Computed values

Crystal; Space group; System; Theory; E_form [eV]
ordered Cd0.2Zn0.8Se0.2Te0.8; Cm, no. 8; neutral tellurium vacancy defect (Vac_Te) (site 4 of 4), 30-atom host supercell, chemical potentials taken from the elemental phases; HSE; 3.3
ordered K1.5Na0.5PO3F; P-3m1, no. 164; neutral potassium vacancy defect (Vac_K) (6-fold site), 28-atom host supercell, chemical potentials taken from the elemental phases; r2SCAN+D3(BJ); 5.9